First-principles data

Within HSE06+D3(BJ), ordered HgTeSe$_{1.5}$S$_{0.5}$ (Cm, #8) (+0.75% biaxial strain parallel to (001)) is found to have a lowest q = 0 optical phonon frequency ν$_{opt}$ (minus sign if imaginary) of -72.81 cm-1.